tetragonal Hf-Al-Pb compound Hf8AlPb3 (P422) by PET-OMat-S (machine-learned potential) → compression modulus 96 GPa
tetragonal barium aluminum gallium telluride BaAlGaTe4 (P-42m) by LAK → calculated band gap 1.48 eV
Ti2CuAl3 (R-3m) by PET-OMat-S (machine-learned potential) → maximum zone-centre vibrational frequency of the computational cell 511.1 cm^-1
orthorhombic Ti-Ag-Zn-Ga compound TiAgZnGa (Pmmm) by PET-OMat-S (machine-learned potential) → volume per atom 16.2 Å³ per atom
monoclinic CGeSi4 (Cm) by DFT-r2SCAN → calculated band gap 0.00 eV
rhombohedral cadmium zinc indium oxide CdZn2In2O6 (R3m), (11-20) in-plane biaxial strain of -3% by r²SCAN+D3(BJ)-ATM → E_strained − E_unstrained 12.54 meV per atom, direction-averaged in-plane stress σip (positive for tension) -4.845 GPa
antiperovskite CEr3In by DFT-HSE06 (remark: not the ground state) → calculated band gap 0.00 eV
triclinic Ba4S7SeSi2 (P1) by DFT-r2SCAN → static dielectric constant 13.3
L1₁-ordered CuPt by MS2 → calculated band gap 0.00 eV
cubic scandium rhodium sulfide ScRhS (F-43m) by MACE-MPA-0 (machine-learned potential) → volume per atom 18.1 Å³ per atom
trigonal Ti-Pt-Al compound Ti2PtAl3 (P3m1) by r²SCAN-L → E_f -0.33 eV/atom
Cu3Co4Ge2 (P-3m1) by DFT-r2SCAN → volume per atom 11.5 Å³ per atom
tetragonal Ag2SiTe4Zn (I-42m) by DFT-r2SCAN → electron band mass 0.09 m_e
Ca2Pd3Au (R-3m) by DFT-r2SCAN → density of states within about 0.2 eV of the Fermi energy 0.400 states/eV per atom, orientationally averaged unscreened plasma frequency 4.258 eV, Drude plasma frequency for light polarized in the basal plane 3.890 eV, c-axis Drude plasma frequency 4.912 eV, (ρλ)_avg over directions 17.42 10⁻¹⁶ Ω m², (ρλ)_ab 20.11 10⁻¹⁶ Ω m²
trigonal C4MoSi2W (P3m1) by vdW-DF-cx (remark: doubtful: it includes the strain energy of another functional's geometry) → E_f 0.18 eV/atom
hexagonal Nb-Ru-Ir compound NbRuIr (P6_3/mmc) by DFT (LDA) → E_f -0.32 eV/atom
monoclinic zirconium tungsten molybdenum nitride ZrWMoN2 (Cc) by DFT-PBEsol → E_f -0.80 eV/atom
tetragonal AsLa2Sb (P4/mmm) by PET-OMat-S (machine-learned potential) (remark: without LO-TO splitting) → maximum zone-center phonon frequency (no LO-TO splitting) 145 cm^-1
tetragonal V-Ni-Pt compound VNiPt2 (P4/mmm) by DFT-r2SCAN → mass per unit volume 15.23 g/cc, mean NN distance 2.663 Å, unit cell dimension a 3.845 Å, c-axis lattice parameter 3.685 Å, avg. NN distance at the Ni site (12 neighbors) 2.682 Å
orthorhombic CSi7 (Amm2), (010) in-plane biaxial strain of -3% by Tersoff (force field) → volume per atom 16.5 Å³ per atom
monoclinic Cu-Ag-Au compound Cu2AgAu (P2/m) by DFT-r2SCAN (remark: without LO-TO splitting) → maximum zone-center phonon frequency (no LO-TO splitting) 214 cm^-1
monoclinic Bi4SSeTe4 (P2/m) by DFT (LDA) → E_f -0.30 eV/atom
cubic Lu-Ir-Co-In compound LuIrCoIn (F-43m) by DFT-HSE06 → density of states within about 0.2 eV of the Fermi energy 0.158 states/eV per atom, avg. Fermi velocity vF 3.890 10⁵ m/s, GH 88.74 GPa, Young's modulus E in the Hill approximation 223.4 GPa, c11 247.8 GPa, c12 107.8 GPa
Zr2Rh6B (Fm-3m) by DFT-PBEsol → lowest optical-branch frequency at the BZ center (negative for an imaginary mode) 123.9 cm^-1, EPC constant λ 0.295, electron mean free path at 300 K 8.726 nm